Computed values

NbN (niobium(III) nitride) (I4₁md, No. 109), -1.2% biaxial strain in the (001) plane
functional: LDA
remark: doubtful: the gap is so narrow that the bands may be crossed or inverted
calculated direct gap Eg,dir: 0.724 eV

Ag₃AuTeSe (R3, No. 146), +0.8% biaxial strain in the (0001) plane
functional: revTPSS
calculated direct gap Eg,dir: 0.758 eV

CuC₂N₃ (copper(I) dicyanamide) (Cmcm, No. 63)
functional: HISS
calculated direct gap Eg,dir: 4.684 eV

MgZn₅S₄Te₂ (Cm, No. 8)
functional: DD-r2SCANH+SOC
calculated direct gap Eg,dir: 2.222 eV

AgAuCl₄ (silver tetrachloroaurate) (C2/c, No. 15), +2% biaxial strain in the (001) plane, other dimensions held
functional: SOGGA11-X
calculated direct gap Eg,dir: 3.889 eV

KLuO2 (P63/mmc)
functional: HSE06
calculated direct gap Eg,dir: 5.335 eV

Rb₂KIrO₆ (Fm-3m, No. 225)
functional: HSE06
calculated direct gap Eg,dir: 1.435 eV
median optical transition energy E_med: 3.008 eV

Cu₂HgZrSe₂Te₂ (Fmm2, No. 42)
functional: PBEsol
calculated direct gap Eg,dir: 0.306 eV

In₂TeSSe (Cc, No. 9)
functional: SCAN0
calculated direct gap Eg,dir: 3.108 eV

4H-SnS2 (P63mc), +1.8% shear strain between [0001] and [1-100]
functional: evGW0@r2SCAN
calculated direct gap Eg,dir: 2.904 eV
measured: unstrained SnS2 (CdI2 type, P-3m1): smallest direct gap = 2.88 eV (single crystal, forbidden direct transitions, optical absorption)

Mg₂Cd₂HgTe₅ (Imm2, No. 44), +1.6% biaxial strain in the (100) plane
functional: HSE06
calculated direct gap Eg,dir: 1.653 eV

CaNa₂SiSTe₃ (Cm, No. 8)
functional: evGW@r2SCAN
calculated direct gap Eg,dir: 2.768 eV